formula  space group  theory  remark  heat of formation [eV per atom]
monoclinic Ta2Te3  C2/m  SevenNet-0 (machine-learned potential)  doubtful: it includes the strain energy of another functional's geometry  -0.4
orthorhombic ordered LaP0.2As0.8  Immm  DFT (PBEsol)  -  -1.5
tetragonal Ba4Mg3Ag  P4/mmm  DFT (r2SCAN)  -  -0.1
hexagonal Mg5Bi  P-62m  DFT (PBEsol)  -  0.0
rhombohedral IrRuNi6Ge2Si6  R3  SevenNet-l3i5 (machine-learned potential)  -  -0.4
cubic Mn5Fe3Co4Si4  P-43m  PET-OMat-S (machine-learned potential)  -  -0.4
tetragonal Ba2La4Sb3O2  I4/mmm  DFT (PBEsol)  -  -1.8
tetragonal ZrW4Mo5  P4/mmm  DFT (r2SCAN)  -  0.0